an O vacancy near the interface of amorphous La2O3 on amorphous HfO2, 0.4 Å into the amorphous HfO2 from interface 2, at a site bonded to 3 Hf + 1 La | HSE06 (remark: one site in one model; this method missed its lab check) | isotropic Hf-177 hyperfine coupling of the atom with the most spin (charge state +1): 484.6 MHz